DFT results

- Zr₇Sc in Immm, (100) slab, 7.8 Å film: r²SCAN+SOC density of states within about 0.2 eV of the Fermi level 1.166 states/eV per atom
- rhombohedral vanadium trioxide, (101̄1) slab, 4.0 Å film: DFT-r2SCAN density of states within about 0.2 eV of the Fermi level 0.251 states/eV per atom, spin polarisation near the Fermi level 99.32 %, largest spin moment on one atom 1.319 μB
- NiIr₃ in P6̄m2, (112̄0) slab, 6.7 Å film: DFT-r2SCAN density of states within about 0.2 eV of the Fermi level 1.491 states/eV per atom
- Rh₂MgSi in Cmcm, (001) slab, 10.5 Å film: r²SCAN+rVV10 density of states within about 0.2 eV of the Fermi level 0.415 states/eV per atom
- ReMo₂S₅Te in Cm, isolated sheet, 1 layer: rVV10 density of states within about 0.2 eV of the Fermi level 0.495 states/eV per atom
- PbCa in P4/mmm: r²SCAN+rVV10 density of states within about 0.2 eV of the Fermi level 0.351 states/eV per atom
- AlHf₄C₂Se in P6̄m2, (112̄0) slab, 8.3 Å film: HISS density of states within about 0.2 eV of the Fermi level 0.373 states/eV per atom
- Ta2W5 in R-3m: DFT (LDA) density of states within about 0.2 eV of the Fermi level 0.383 states/eV per atom
- Pd₂CoTi₃ in P4/mmm: SOGGA density of states within about 0.2 eV of the Fermi level 1.313 states/eV per atom, spin polarisation near the Fermi level 3.16 %, largest spin moment on one atom 0.285 μB
- NbAu2 in Cmcm, (001) surface, 12.0 Å film: DFT (LDA) density of states within about 0.2 eV of the Fermi level 0.581 states/eV per atom
- GaZnMg in C2/m, (110) slab, 11.1 Å film: SG4 (remark: doubtful) density of states within about 0.2 eV of the Fermi level 0.342 states/eV per atom
- Sn₃TiSr in P6₃/mmc: DFT-PBEsol density of states within about 0.2 eV of the Fermi level 0.657 states/eV per atom, shear modulus (Hill average) 27.72 GPa, Young's modulus (Hill average) 72.40 GPa, elastic constant C11 104.5 GPa, elastic constant C12 56.21 GPa, elastic constant C13 37.68 GPa